When interstitial N next to interstitial N in wurtzite AlN in P63mc (charge -1, spin 1/2, about C1 symmetry, nucleus: N with 1 N at 1.33 Å and 3 Al at 1.90 to 2.04 Å, part of the defect and with the most spin) is calculated with r2SCAN on HSE06 geometries (remark: in a test radical the isotropic part was over 25% off the all-electron value), the isotropic ¹⁴N hyperfine coupling a is 28.7 MHz and the axial ¹⁴N hyperfine coupling b (A∥ = a + 2b) is 28.0 MHz.